Calculated properties

crystal; space group; case; theory; remark; result
non-crystalline InGaZnO4 formed by cooling at 3 kelvin per picosecond; -; "O atom (bonded to 1 In, 1 Ga and 1 Zn; 3.06 Å from the defect) at an O vacancy (charge +2; the missing O was bonded to 3 In; nearest metals In at 2.2 Å, In at 2.3 Å, In at 2.4 Å, Zn at 2.8 Å and Ga at 3.4 Å)"; HSE06 on r2SCAN geometries; "such values missed their lab check; a learned potential made the glass; includes a lasting rearrangement of the glass"; ¹⁷O quadrupolar coupling constant C_Q 4.11 MHz
α-quartz SiO2; P3221; interstitial Ir, in its lowest form at each charge; DD-r2SCAN; "the supercell may bias an open shell's anisotropy; not checked against measurements"; "min eig(P_ij), elastic dipole tensor, q = +2, E_F − E_VBM = 0 (positive for expansion) -3.5 eV; median eigenvalue of P_ij for q = +2 and E_F = E_v (positive = lattice expansion) 4.3 eV; maximum eigenvalue of the elastic dipole tensor P_ij for q = +2 and E_F = E_VBM (positive = expansive) 6.5 eV"